Relaxed structures from a DFT study of these cases:
- interstitial O in Cu2Al3 (P-3m1)
- interstitial O next to a vacancy of Al in Cu2Al3 (P-3m1)
- off-center O on Cu's site in Cu2Al3 (P-3m1)
- O at a vacancy of Cu near Cu on Al's site in Cu2Al3 (P-3m1)

They can include metastable forms and reference structures, such as a clean host or a free molecule. Learned potentials proposed many of the starting structures, and made any amorphous part.

A periodic cell (Al108Cu71O), relaxed in r2SCAN:
180
Lattice="0 0 14.9769 0 14.2101 4.9923 -12.3063 7.105 -4.9923" pbc="T T T"
Al -10.077 8.183 -1.819
O -11.864 8.453 -1.758
Cu -4.091 2.368 -0.813
Cu -6.137 5.916 -0.806
Cu -8.252 9.487 -0.788
Cu -10.265 13.014 -0.782
Al -12.271 7.42 -0.295
Al -8.174 7.099 0.036
Al -10.319 10.626 0.034
Al -6.175 10.658 0.006
Al -8.212 14.206 0.01
Cu -4.1 4.745 0.785
Cu -10.19 8.274 0.822
Cu -6.127 8.294 0.806
Cu -8.226 11.838 0.805
Cu -10.256 15.403 0.805
Cu -12.299 18.948 0.798
Al -12.299 9.455 1.619
Al -6.146 5.922 1.743
Al -2.044 5.924 1.744
Al -10.226 20.095 1.732
Al -10.236 5.936 1.761
Al -8.177 9.475 1.767
Al -4.089 9.476 1.757
Al -10.261 13.033 1.756
Al -6.165 13.018 1.753
Al -8.196 16.567 1.756
Al -0.125 2.355 1.856
Al -4.104 4.747 3.232
Al -10.24 8.297 3.244
Al -6.145 8.291 3.246
Al -2.05 8.281 3.25
Al -8.21 11.844 3.249
Al -6.146 15.388 3.242
Al -8.184 18.933 3.245
Al -12.286 18.954 3.245
Al 0 4.744 3.254
Al -4.104 11.844 3.25
Al -10.257 15.394 3.25
Cu -12.301 9.468 4.134
Cu -10.247 5.92 4.208
Cu -6.149 5.923 4.189
Cu -2.052 5.89 4.206
Cu -8.188 9.482 4.217
Cu -4.098 9.467 4.207
Cu -0.003 9.481 4.198
Cu -10.266 13.024 4.203
Cu -6.157 13.026 4.205
Cu -2.054 13.037 4.197
Cu -8.2 16.566 4.203
Cu -10.233 20.116 4.239
Al -1.912 3.441 4.81
Al -6.165 3.56 5.004
Al -12.304 7.116 4.98
Al -8.195 7.106 4.988
Al -4.089 7.091 4.999
Al -0.006 7.115 4.997
Al -10.264 10.652 4.977
Al -6.142 10.662 5.006
Al -2.051 10.668 4.993
Al -8.219 14.203 5
Al -4.115 14.217 5.005
Al -10.261 17.762 5.008
Al -6.151 17.757 4.973
Cu -4.045 4.699 5.747
Cu -12.297 19.037 5.747
Cu -8.202 4.734 5.782
Cu -0.009 4.752 5.776
Cu -10.249 8.287 5.776
Cu -6.134 8.286 5.784
Cu -2.054 8.306 5.793
Cu -12.304 11.842 5.79
Cu -8.208 11.836 5.79
Cu -4.097 11.852 5.804
Cu -10.275 15.396 5.796
Cu -6.189 15.387 5.79
Cu -2.08 15.406 5.783
Cu -8.2 18.936 5.783
Al -6.126 5.909 6.724
Al -2.043 5.928 6.737
Al -8.191 9.463 6.742
Al 0 9.482 6.748
Al -10.26 13.02 6.749
Al -2.032 13.027 6.744
Al -8.228 16.576 6.745
Al -4.189 16.61 6.717
Al -4.098 9.491 6.752
Al -6.159 13.021 6.751
Al -2.035 1.178 8.209
Al -8.19 4.731 8.228
Al -4.082 4.721 8.207
Al 0 4.723 8.222
Al -10.262 8.292 8.203
Al -6.132 8.285 8.233
Al -2.05 8.288 8.237
Al -8.214 11.829 8.242
Al -10.275 15.387 8.242
Al -6.187 15.383 8.242
Al -2.323 15.361 8.204
Al -8.206 18.946 8.231
Al -12.302 18.973 8.211
Al -4.084 11.871 8.251
Cu -4.089 2.362 9.18
Cu -10.245 5.918 9.17
Cu -6.121 5.905 9.167
Cu -2.052 5.916 9.184
Cu -12.301 9.462 9.227
Cu -8.204 9.452 9.183
Cu -4.089 9.491 9.198
Cu -0.004 9.479 9.196
Cu -10.263 13.004 9.201
Cu -6.166 13.02 9.193
Cu -1.997 13.089 9.213
Cu -8.225 16.579 9.194
Cu -4.167 16.607 9.201
Al -8.162 7.072 9.943
Al -6.139 3.544 9.981
Al -2.034 3.544 9.967
Al -12.3 7.106 9.987
Al -4.094 7.115 9.982
Al -0.011 7.104 9.986
Al -10.258 10.629 10.035
Al -6.16 10.655 9.98
Al -2.04 10.697 9.987
Al -8.221 14.209 9.987
Al -4.135 14.205 10.02
Al -10.265 17.764 9.985
Cu -10.184 8.247 10.673
Cu -2.052 15.366 10.737
Cu -4.085 4.739 10.758
Cu -6.155 8.292 10.784
Cu -2.055 8.318 10.778
Cu -12.297 11.815 10.805
Cu -8.215 11.847 10.788
Cu -4.119 11.831 10.79
Cu -10.267 15.399 10.787
Cu -6.178 15.398 10.786
Al -4.097 2.365 11.722
Al -0.002 2.369 11.723
Al -6.145 5.921 11.723
Al -2.042 5.933 11.725
Al -8.207 9.491 11.718
Al -4.115 9.474 11.741
Al -0.01 9.505 11.73
Al -10.258 13.04 11.743
Al -6.171 13.023 11.741
Al -2.064 13.024 11.737
Al -8.214 16.578 11.74
Al -4.096 16.563 11.723
Al -10.249 20.125 11.728
Al -2.042 1.186 13.222
Al -4.089 4.736 13.213
Al -0.004 4.722 13.241
Al -6.182 8.287 13.234
Al -2.062 8.298 13.225
Al -8.223 11.843 13.242
Al -4.106 11.846 13.23
Al -10.26 15.394 13.237
Al -6.15 15.396 13.227
Cu -2.053 5.929 14.166
Cu -4.122 9.479 14.188
Cu -0.013 9.483 14.176
Cu -6.158 13.029 14.185
Cu -2.053 13.024 14.188
Cu -8.201 16.577 14.189
Al -2.051 3.56 14.962
Al -4.094 7.108 14.971
Al -0.003 7.094 14.983
Al -2.059 10.658 14.977
Al -4.102 14.208 14.969
Al -10.251 17.765 14.973
Cu -2.042 8.29 15.777
Cu -4.109 11.838 15.774
Cu -0.006 11.852 15.761
Cu -6.152 15.386 15.77
Cu -2.05 15.39 15.76
Cu -8.186 18.926 15.774
Al -0.003 9.482 16.726
Al -2.057 13.028 16.726
Al -0.001 11.853 18.219

A periodic cell (Al108Cu71O), relaxed in r2SCAN:
180
Lattice="0 0 14.9769 0 14.2101 4.9923 -12.3063 7.105 -4.9923" pbc="T T T"
Al -10.237 5.924 -3.242
Al -12.301 9.47 -3.242
Al -8.201 4.739 -1.742
Al -10.298 8.314 -1.748
Cu -10.26 5.94 -0.787
Cu -6.141 5.914 -0.798
Cu -8.223 9.468 -0.787
Cu -10.287 12.973 -0.796
Cu -12.304 16.589 -0.799
Al -12.296 7.225 -0.057
Al -10.354 10.589 -0.057
Al -8.188 7.096 0
Al -4.093 7.101 0.004
Al -6.167 10.652 0.006
Al -12.298 14.231 0.003
Al -8.229 14.192 0.005
Cu -4.095 4.732 0.797
Cu -10.225 8.272 0.791
Cu -6.138 8.285 0.802
Cu -8.248 11.816 0.777
Cu -12.302 11.881 0.784
Cu -10.249 15.423 0.807
Cu -12.303 18.967 0.799
Al -2.039 5.927 1.749
Al -10.261 13.045 1.749
Al -6.174 13.012 1.743
Al -12.305 16.596 1.749
Al -10.243 5.92 1.75
Al -6.148 5.918 1.751
Al -8.197 9.463 1.75
Al -4.095 9.475 1.758
Al -8.201 16.586 1.756
Al -2.015 1.259 3.231
Al -4.103 4.737 3.239
Al -0.046 4.668 3.231
Al -10.258 8.291 3.232
Al -6.15 8.291 3.247
Al -2.046 8.29 3.249
Al -12.304 11.843 3.227
Al -8.218 11.838 3.233
Al -4.106 11.844 3.246
Al -10.259 15.402 3.247
Al -6.158 15.389 3.242
Al -12.301 18.968 3.242
O -0.982 2.935 3.252
Cu -4.083 2.366 4.225
Cu -10.255 5.92 4.198
Cu -6.149 5.918 4.2
Cu -2.039 5.906 4.225
Cu -8.204 9.474 4.198
Cu -4.098 9.474 4.205
Cu -10.256 13.032 4.203
Cu -6.164 13.02 4.192
Cu -2.049 13.042 4.199
Cu -8.207 16.582 4.206
Cu -4.101 16.573 4.185
Al -1.887 3.458 4.865
Al -6.141 3.549 4.997
Al -8.201 7.103 4.991
Al -4.093 7.096 4.997
Al -10.265 10.652 4.973
Al -6.153 10.654 4.995
Al -2.047 10.67 4.997
Al -8.206 14.211 4.998
Al -4.114 14.204 4.982
Al -10.258 17.777 4.998
Al -6.145 17.756 4.997
Cu -4.04 4.701 5.75
Cu -2.057 15.38 5.749
Cu -8.192 4.731 5.789
Cu -10.25 8.286 5.78
Cu -6.142 8.281 5.789
Cu -2.051 8.301 5.787
Cu -8.21 11.835 5.781
Cu -4.102 11.84 5.794
Cu -10.255 15.403 5.79
Cu -6.155 15.388 5.796
Cu -8.193 18.936 5.795
Al -0.004 2.371 6.614
Al -10.249 5.92 6.739
Al -6.13 5.908 6.735
Al -2.04 5.938 6.748
Al -8.2 9.468 6.739
Al -4.101 9.482 6.747
Al -10.258 13.03 6.741
Al -6.156 13.019 6.742
Al -2.049 13.051 6.742
Al -12.305 16.603 6.735
Al -8.202 16.572 6.75
Al -4.101 16.565 6.741
Al -4.08 4.724 8.21
Al -10.259 8.292 8.23
Al -6.144 8.29 8.236
Al -2.048 8.295 8.234
Al -8.211 11.835 8.235
Al -4.086 11.87 8.244
Al -10.259 15.396 8.238
Al -6.152 15.39 8.242
Al -8.204 18.944 8.24
Cu -0.002 2.369 9.12
Cu -10.251 5.925 9.183
Cu -6.138 5.912 9.18
Cu -2.049 5.927 9.193
Cu -8.206 9.468 9.183
Cu -4.092 9.488 9.195
Cu -0.003 9.491 9.188
Cu -10.268 13.016 9.191
Cu -6.161 13.019 9.186
Cu -2.021 13.08 9.188
Cu -8.203 16.575 9.197
Al 0 0.011 9.965
Al -2.04 3.546 9.965
Al -12.299 7.118 9.98
Al -8.197 7.101 9.978
Al -4.098 7.11 9.984
Al 0 7.117 9.976
Al -10.263 10.645 9.98
Al -6.164 10.65 9.986
Al -2.048 10.688 9.989
Al -8.213 14.201 9.99
Al -4.116 14.192 9.988
Al -10.252 17.764 9.988
Cu -12.297 11.854 10.741
Cu -8.195 4.739 10.785
Cu -4.094 4.732 10.763
Cu 0 4.748 10.76
Cu -10.241 8.281 10.778
Cu -6.151 8.28 10.785
Cu -2.051 8.307 10.776
Cu -8.22 11.829 10.784
Cu -4.124 11.822 10.792
Cu 0 11.892 10.762
Cu -10.254 15.395 10.786
Cu -6.164 15.389 10.779
Cu -2.083 15.371 10.769
Cu -12.304 18.955 10.773
Al 0 2.369 11.7
Al -6.144 5.916 11.73
Al -2.05 5.931 11.726
Al -8.198 9.456 11.735
Al -4.107 9.467 11.741
Al -10.276 13.011 11.735
Al -6.168 13.015 11.734
Al -2.07 13.021 11.733
Al -12.302 16.584 11.734
Al -8.211 16.573 11.74
Al -4.111 16.56 11.741
Al -2.049 1.19 13.203
Al -4.093 4.732 13.221
Al -0.004 4.732 13.203
Al -6.154 8.285 13.235
Al -2.049 8.296 13.227
Al -8.22 11.827 13.227
Al -4.111 11.841 13.231
Al -0.003 11.856 13.218
Al -10.272 15.366 13.236
Al -6.157 15.389 13.226
Al -2.051 15.392 13.212
Al -8.2 18.939 13.228
Al -12.304 18.956 13.227
Cu -0.006 2.372 14.16
Cu -2.046 5.923 14.169
Cu -4.107 9.474 14.19
Cu -0.001 9.486 14.176
Cu -6.17 13.02 14.181
Cu -2.056 13.023 14.187
Cu -8.212 16.562 14.187
Cu -4.106 16.574 14.186
Al -2.049 3.552 14.955
Al -0.001 7.119 14.967
Al -2.053 10.658 14.983
Al -4.113 14.204 14.968
Al -10.254 17.776 14.979
Al -6.155 17.756 14.976
Cu -2.046 8.293 15.78
Cu -4.11 11.837 15.775
Cu -6.169 15.385 15.768
Cu -2.061 15.389 15.752
Al -2.056 13.026 16.725
Al -4.11 16.573 16.718

A periodic cell (Al107Cu72O), relaxed in r2SCAN:
180
Lattice="0 0 14.9769 0 14.2101 4.9923 -12.3063 7.105 -4.9923" pbc="T T T"
Al -10.324 5.96 -3.443
Al -8.229 4.751 -1.779
Al -10.25 8.292 -1.789
Cu -10.263 5.925 -0.899
Cu -4.096 2.365 -0.78
Cu -6.156 5.922 -0.792
Cu -12.303 9.481 -0.809
Cu -8.207 9.487 -0.795
Cu -10.268 13.057 -0.799
Cu -12.252 16.697 -0.808
Al -12.301 7.102 -0.055
Al -6.15 3.551 -0.008
Al -8.219 7.103 -0.036
Al -4.098 7.107 0.004
Al -10.255 10.682 -0.021
Al -6.151 10.655 0.006
Al -8.2 14.215 0.009
Cu -0.047 0.027 0.33
Cu -10.259 8.317 0.745
Cu -2.12 1.224 0.791
Cu -8.198 4.733 0.769
Cu -4.101 4.747 0.806
Cu -6.16 8.282 0.788
Cu -8.196 11.848 0.798
Cu -12.302 11.873 0.781
Cu -10.249 15.427 0.785
Al -0.006 2.348 1.727
Al -10.269 5.929 1.653
Al -6.16 5.918 1.747
Al -8.204 9.48 1.741
Al -10.248 13.047 1.743
Al -4.121 2.379 1.76
Al -2.047 5.944 1.759
Al -4.101 9.466 1.752
Al -6.14 13.015 1.763
Al -8.184 16.57 1.756
Al -2.054 1.186 3.23
Al -8.219 4.745 3.227
Al -0.001 4.734 3.232
Al -10.262 8.303 3.185
Al -6.156 8.287 3.24
Al -8.203 11.843 3.247
Al -12.301 11.85 3.238
Al -10.263 15.409 3.235
Al -4.093 4.748 3.252
Al -2.005 8.348 3.252
Al -4.079 11.842 3.253
Al -6.149 15.389 3.257
Cu -10.293 5.943 4.048
Cu -4.097 2.366 4.21
Cu -6.167 5.913 4.197
Cu -2.034 5.948 4.206
Cu -12.299 9.481 4.179
Cu -8.215 9.467 4.195
Cu -4.108 9.464 4.197
Cu -10.254 13.036 4.193
Cu -6.149 13.015 4.209
Cu -2.02 13.036 4.221
Cu -8.207 16.58 4.2
Al -6.139 3.544 5.007
Al -2.041 3.56 4.99
Al -8.225 7.087 4.952
Al -4.117 7.094 4.993
Al 0.001 7.16 4.99
Al -6.165 10.642 5.007
Al -10.255 10.67 4.976
Al -2.067 10.651 4.992
Al -12.303 14.21 4.999
Al -8.204 14.206 4.996
Al -4.101 14.201 4.99
Al -10.261 17.776 4.956
Cu -10.262 8.307 5.721
Cu -2.045 1.181 5.771
Cu -8.149 4.705 5.817
Cu -4.085 4.724 5.801
Cu -6.181 8.271 5.786
Cu -2.089 8.266 5.798
Cu -12.295 11.841 5.796
Cu -8.208 11.826 5.797
Cu -4.119 11.836 5.786
Cu -0.037 11.791 5.76
Cu -10.253 15.404 5.78
Cu -6.161 15.388 5.798
Al -10.171 5.872 6.492
Al -0.003 2.386 6.719
Al -6.116 5.913 6.747
Al -12.278 9.457 6.747
Al -4.127 9.463 6.74
Al -0.03 9.463 6.732
Al -10.248 13.029 6.744
Al -2.037 13.041 6.72
Al -8.205 16.585 6.739
Al -4.087 2.359 6.752
Al -2.051 5.917 6.751
Al -8.283 9.401 6.75
Al -6.172 13.011 6.751
O -10.85 6.264 8.079
Al -2.037 1.176 8.228
Al -6.19 8.273 8.235
Al -2.07 8.29 8.238
Al -12.295 11.822 8.245
Al -8.232 11.773 8.245
Al -4.1 11.844 8.224
Al 0 11.836 8.195
Al -10.255 15.397 8.232
Al -6.159 15.381 8.245
Al -8.12 4.688 8.257
Al -4.087 4.726 8.252
Al -10.446 8.037 8.295
Cu -4.077 2.354 9.202
Cu -6.146 5.917 9.204
Cu -2.046 5.921 9.201
Cu -12.3 9.441 9.213
Cu -8.28 9.367 9.176
Cu -4.135 9.469 9.185
Cu -0.013 9.469 9.19
Cu -10.25 13.036 9.19
Cu -6.169 12.998 9.199
Cu -2.056 13.019 9.175
Cu -8.204 16.595 9.189
Al -0.005 0.003 9.937
Al -10.251 17.79 9.944
Al -6.123 3.535 9.999
Al -2.033 3.548 9.999
Al -8.265 7.036 10.006
Al -4.105 7.099 9.993
Al -6.2 10.629 9.982
Al -2.073 10.645 9.963
Al -10.257 10.675 9.985
Al -12.299 14.228 9.999
Al -8.202 14.229 9.985
Al -4.104 14.198 9.982
Cu -0.026 11.831 10.73
Cu -2.046 1.181 10.786
Cu -8.173 4.718 10.769
Cu -4.077 4.729 10.797
Cu -10.23 8.347 10.753
Cu -6.178 8.267 10.77
Cu -2.053 8.278 10.782
Cu -4.127 11.822 10.766
Cu -8.203 11.887 10.79
Cu -10.254 15.428 10.778
Cu -6.133 15.386 10.793
Al -6.136 5.908 11.74
Al -2.035 5.915 11.747
Al -8.21 9.505 11.725
Al -4.116 9.456 11.727
Al -0.006 9.47 11.726
Al -6.15 13.027 11.743
Al -2.068 13.02 11.711
Al -10.259 13.052 11.733
Al -8.179 16.55 11.739
Al -12.283 16.682 11.742
Al -4.077 2.354 11.754
Al -4.095 4.735 13.241
Al -6.17 8.288 13.22
Al -2.052 8.287 13.232
Al -4.107 11.832 13.223
Al -0.016 11.841 13.17
Al -8.214 11.858 13.23
Al -10.26 15.434 13.227
Al -6.137 15.387 13.244
Al -2.01 1.16 13.256
Al -12.183 19.238 13.287
Cu -2.04 5.923 14.194
Cu -4.11 9.467 14.178
Cu 0 9.486 14.18
Cu -6.151 13.021 14.194
Cu -2.054 13.016 14.163
Cu -8.197 16.574 14.196
Al -2.043 3.556 14.975
Al -2.062 10.651 14.961
Al -4.089 14.197 14.991
Al -10.226 17.85 14.998
Cu -0.019 11.839 15.705
Cu -0.004 4.754 15.77
Cu -2.04 8.3 15.782
Cu -4.096 11.832 15.781
Cu -6.134 15.376 15.789
Al -2.023 13.009 16.731

A periodic cell (Al107Cu72O), relaxed in r2SCAN:
180
Lattice="0 0 14.9769 0 14.2101 4.9923 -12.3063 7.105 -4.9923" pbc="T T T"
Al -12.298 9.428 -3.268
Al -8.225 4.753 -1.781
Al -10.248 8.277 -1.773
Cu -6.152 5.919 -0.792
Cu -12.302 9.467 -0.805
Cu -8.202 9.475 -0.795
Cu -10.257 13.032 -0.792
Cu -12.292 16.613 -0.763
Al -6.141 3.547 -0.016
Al -2.037 3.54 0.005
Al -12.293 7.098 -0.029
Al -8.217 7.1 -0.026
Al -4.101 7.106 0.006
Al -10.254 10.66 -0.005
Al -6.155 10.659 0.002
Al -12.303 14.227 -0.001
Al -8.205 14.221 0.004
Cu -8.193 4.73 0.765
Cu -4.093 4.737 0.796
Cu -10.254 8.298 0.783
Cu -6.163 8.288 0.788
Cu -12.303 11.857 0.791
Cu -8.202 11.853 0.799
Cu -10.252 15.46 0.757
Al -10.323 20.163 1.554
Al -4.087 2.361 1.743
Al -10.257 5.922 1.705
Al -6.151 5.917 1.745
Al -12.301 9.478 1.742
Al -8.207 9.479 1.749
Al -10.253 13.049 1.743
Al -2.05 5.924 1.758
Al -4.107 9.472 1.752
Al -6.139 13.02 1.758
Al -8.18 16.583 1.757
Al -4.1 4.734 3.245
Al -0.001 4.716 3.238
Al -10.254 8.286 3.242
Al -6.161 8.286 3.243
Al -8.198 11.848 3.246
Al -10.255 15.419 3.218
Al -6.144 15.394 3.244
Al -12.299 18.942 3.219
Al -2.044 8.298 3.251
Al -4.062 11.84 3.255
Cu -10.257 20.129 4.113
Cu -4.092 2.363 4.196
Cu -6.169 5.911 4.196
Cu -2.049 5.923 4.205
Cu -12.299 9.475 4.192
Cu -8.206 9.475 4.197
Cu -4.11 9.464 4.197
Cu -10.256 13.039 4.189
Cu -6.137 13.026 4.207
Cu -2.005 13.025 4.211
Cu -8.199 16.581 4.2
Cu -4.085 16.566 4.201
Al -6.138 3.543 4.981
Al -2.043 3.551 4.991
Al -12.289 7.106 4.99
Al -8.22 7.102 4.984
Al -4.117 7.096 4.996
Al -10.253 10.657 4.994
Al -6.161 10.651 5.002
Al -2.071 10.655 4.997
Al -8.201 14.211 4.99
Al -4.075 14.199 4.997
Al -10.257 17.776 4.968
Cu -8.178 4.732 5.744
Cu -2.038 1.18 5.78
Cu -4.098 4.731 5.794
Cu -10.256 8.294 5.806
Cu -6.176 8.282 5.793
Cu -2.068 8.275 5.786
Cu -12.294 11.848 5.791
Cu -8.208 11.843 5.794
Cu -4.122 11.836 5.797
Cu -0.041 11.796 5.775
Cu -10.257 15.405 5.772
Cu -6.143 15.385 5.784
Cu -2.039 15.385 5.769
Al -4.089 2.366 6.746
Al -10.232 5.908 6.717
Al -6.174 5.911 6.741
Al -2.06 5.913 6.747
Al -4.119 9.467 6.742
Al -0.025 9.471 6.749
Al -10.251 13.036 6.74
Al -2.014 13.034 6.719
Al -8.197 16.574 6.731
Al -12.289 9.488 6.751
Al -8.241 9.47 6.757
Al -6.156 13.024 6.75
Al -2.038 1.181 8.238
Al -4.136 4.734 8.246
Al -0.004 4.742 8.233
Al -6.178 8.284 8.235
Al -2.059 8.286 8.235
Al -12.299 11.837 8.246
Al -8.206 11.835 8.243
Al -4.087 11.845 8.232
Al -10.255 15.403 8.231
Al -6.146 15.392 8.235
Al -2.044 15.385 8.222
Al -12.301 18.945 8.215
Al -8.211 18.946 8.203
Al -10.325 8.171 8.283
Cu -4.09 2.363 9.193
Cu -6.214 5.92 9.188
Cu -2.067 5.919 9.196
Cu -12.293 9.467 9.207
Cu -8.225 9.45 9.199
Cu -4.117 9.463 9.19
Cu -0.007 9.467 9.198
Cu -10.25 13.041 9.19
Cu -6.152 13.021 9.199
Cu -2.048 13.021 9.188
Cu -8.2 16.585 9.176
Cu -10.257 20.126 9.154
Cu -12.222 7.063 9.932
Al -8.308 7.056 9.946
Al -6.127 3.549 9.999
Al -2.034 3.544 9.991
Al -4.125 7.091 9.99
Al -0.005 7.104 9.985
Al -6.167 10.648 9.987
Al -10.255 10.672 9.978
Al -2.06 10.651 9.974
Al -12.305 14.219 10
Al -8.2 14.226 9.989
Al -4.097 14.207 9.987
Al -10.255 17.769 9.96
Cu -2.028 1.175 10.793
Cu -8.165 4.722 10.768
Cu -4.066 4.724 10.794
Cu -10.241 8.339 10.767
Cu -6.186 8.268 10.761
Cu -2.062 8.28 10.779
Cu -4.11 11.836 10.779
Cu -0.011 11.835 10.758
Cu -8.199 11.866 10.785
Cu -10.257 15.41 10.783
Cu -6.141 15.395 10.79
Al -4.066 2.35 11.745
Al -6.136 5.905 11.733
Al -2.037 5.918 11.744
Al -8.21 9.488 11.73
Al -4.119 9.463 11.729
Al -0.008 9.47 11.731
Al -10.257 13.033 11.736
Al -6.146 13.031 11.742
Al -2.051 13.021 11.731
Al -8.189 16.584 11.734
Al -4.096 4.728 13.233
Al -6.163 8.281 13.217
Al -2.056 8.287 13.231
Al -8.201 11.845 13.231
Al -4.098 11.839 13.23
Al -10.259 15.398 13.224
Al -6.147 15.397 13.237
Al -8.279 18.939 13.219
O -10.231 19.008 13.233
Al -1.981 1.151 13.253
Al -12.194 19.054 13.272
Cu -2.048 5.918 14.194
Cu -4.109 9.471 14.18
Cu -0.002 9.474 14.179
Cu -6.149 13.029 14.191
Cu -2.034 13.02 14.188
Cu -8.209 16.594 14.212
Al -10.25 17.958 14.854
Al -2.056 10.654 14.976
Al -4.085 14.205 14.987
Cu -0.001 4.745 15.776
Cu -2.051 8.294 15.783
Cu -4.103 11.838 15.777
Cu -0.011 11.854 15.752
Cu -6.138 15.386 15.774
Al -0.009 9.522 16.743
Al -2.027 13.014 16.738

A periodic cell (Al107Cu72O), relaxed in r2SCAN:
180
Lattice="0 0 14.9769 0 14.2101 4.9923 -12.3063 7.105 -4.9923" pbc="T T T"
Cu -11.913 9.58 -3.203
Al -10.285 8.296 -1.774
Cu -4.133 2.398 -0.787
Cu -10.254 5.921 -0.792
Cu -6.157 5.926 -0.791
Cu -8.19 9.469 -0.801
Cu -10.263 13.012 -0.811
Cu -12.302 16.56 -0.803
Cu -12.271 9.471 -0.708
Al -8.208 7.108 -0.013
Al -10.234 10.658 -0.004
Al -12.303 14.194 -0.022
Al -10.266 17.778 -0.003
Al -0.19 0.199 0.366
Al -2.001 3.166 0.416
Cu -8.21 4.74 0.805
Cu -4.081 4.709 0.752
Cu -10.251 8.293 0.791
Cu -6.149 8.286 0.786
Cu -8.194 11.841 0.79
Cu -10.255 15.395 0.785
Cu -12.295 18.982 0.768
Al -6.155 5.918 1.743
Al -2.052 5.908 1.744
Al -8.201 9.474 1.746
Al -4.102 9.472 1.742
Al -10.254 13.023 1.74
Al -12.301 16.585 1.737
O -2.503 2.131 1.836
Al -6.145 13.024 1.751
Al -8.204 16.565 1.753
Al -10.233 20.116 1.757
Al -1.513 1.091 2.891
Al -0.002 4.625 3.189
Al -10.256 8.293 3.242
Al -6.16 8.292 3.233
Al -2.051 8.268 3.233
Al -12.3 11.842 3.232
Al -8.191 11.849 3.241
Al -4.089 11.832 3.236
Al -10.266 15.39 3.235
Al -6.163 15.399 3.239
Al -12.298 18.948 3.245
Al -8.207 18.939 3.25
Al -4.12 4.76 3.259
Cu -6.164 5.938 4.194
Cu -2.04 5.904 4.187
Cu -8.203 9.479 4.197
Cu -4.101 9.458 4.189
Cu -10.248 13.029 4.197
Cu -6.128 13.027 4.193
Cu -2.022 13.016 4.212
Cu -8.225 16.571 4.194
Al -4.035 14.239 4.937
Al -2.07 3.544 4.959
Al -8.211 7.114 4.991
Al -4.097 7.095 4.992
Al -2.042 10.646 4.97
Al -10.254 10.659 4.996
Al -6.148 10.658 4.981
Al -12.297 14.214 4.987
Al -8.18 14.206 4.99
Al -10.258 17.762 4.994
Al -6.169 17.762 4.969
Al -6.217 3.593 5.061
Al -12.291 21.295 5.055
Cu -2.059 1.193 5.663
Cu -4.12 4.737 5.808
Cu 0.001 4.727 5.764
Cu -8.247 4.762 5.819
Cu -10.264 8.295 5.781
Cu -6.149 8.292 5.777
Cu -2.043 8.281 5.782
Cu -12.301 11.847 5.77
Cu -8.201 11.837 5.786
Cu -4.103 11.854 5.772
Cu -10.231 15.388 5.783
Cu -6.1 15.373 5.792
Cu -12.299 18.931 5.804
Al -2.05 5.901 6.734
Al -8.207 9.469 6.742
Al -4.09 9.477 6.732
Al -2.053 12.935 6.723
Al -10.253 13.02 6.744
Al -6.144 13.02 6.736
Al -12.296 16.571 6.742
Al -8.171 16.578 6.741
Al -0.015 2.366 6.753
Al -10.283 5.943 6.774
Al -6.167 5.934 6.751
Al -10.254 20.128 6.752
Al -4.264 16.644 6.851
Al -4.107 4.74 8.242
Al -10.269 8.315 8.233
Al -6.141 8.296 8.231
Al -2.043 8.28 8.229
Al -12.29 11.829 8.224
Al -8.2 11.832 8.235
Al -4.105 11.841 8.233
Al -10.248 15.387 8.232
Al -8.206 18.945 8.249
Al -6.159 15.372 8.266
Cu -2.051 13.086 9.149
Cu 0 2.37 9.196
Cu -6.151 5.923 9.197
Cu -2.043 5.913 9.198
Cu -10.33 5.967 9.24
Cu -12.286 9.497 9.226
Cu -8.19 9.467 9.189
Cu -4.085 9.474 9.182
Cu -0.006 9.476 9.181
Cu -10.243 13.018 9.192
Cu -6.154 13.012 9.189
Cu -8.212 16.574 9.192
Cu -10.269 20.131 9.209
Cu -4.225 16.644 9.334
Al -4.108 14.243 9.918
Al -2.049 3.542 9.995
Al -8.189 7.083 9.962
Al -4.091 7.104 9.985
Al -10.258 10.637 10.038
Al -6.144 10.65 9.99
Al -2.047 10.683 9.965
Al -8.205 14.208 9.999
Al -10.267 17.758 9.989
Cu -10.179 8.22 10.714
Cu -2.054 1.192 10.837
Cu -4.105 4.736 10.772
Cu -6.14 8.28 10.776
Cu -2.04 8.288 10.778
Cu -8.201 11.839 10.775
Cu -4.103 11.859 10.772
Cu -10.267 15.389 10.775
Cu -6.167 15.416 10.803
Al -6.147 5.915 11.74
Al -8.203 9.462 11.729
Al -4.093 9.478 11.727
Al -10.285 13.008 11.724
Al -6.147 13.039 11.731
Al -2.053 13.042 11.705
Al -8.23 16.587 11.746
Al -0.015 2.372 11.759
Al -2.048 5.898 11.756
Al -4.087 16.567 11.767
Al -4.112 4.725 13.221
Al -6.143 8.289 13.223
Al -2.047 8.263 13.228
Al -8.205 11.838 13.218
Al -4.099 11.843 13.22
Al -0.008 11.833 13.232
Al -10.257 15.38 13.22
Al -6.167 15.402 13.238
Al -2.048 15.388 13.216
Al -8.233 18.961 13.251
Al -2.032 1.206 13.378
Cu -2.052 5.844 14.218
Cu -4.091 9.463 14.175
Cu -0.001 9.451 14.181
Cu -6.15 13.025 14.185
Cu -2.053 13.025 14.17
Cu -8.223 16.585 14.195
Cu -4.1 16.576 14.198
Al -4.09 7.086 14.97
Al -0.009 7.081 14.969
Al -6.144 10.653 14.968
Al -2.047 10.659 14.974
Al -8.211 14.205 14.964
Al -4.091 14.213 14.993
Al -0.017 14.218 14.986
Al -6.153 17.756 14.983
Cu -0.057 4.722 15.706
Cu -2.052 8.288 15.762
Cu -4.097 11.843 15.765
Cu -0.006 11.847 15.772
Cu -6.157 15.383 15.766
Cu -8.197 18.928 15.781
Al -0.006 9.477 16.723
Al -2.051 13.048 16.741
Al -4.1 16.571 16.744
Al -0.008 11.834 18.219
